Q: What does r2SCAN give for Lu6Co2In (Immm)?
A: The ΔH$_f$ is -0.26 eV atom⁻¹.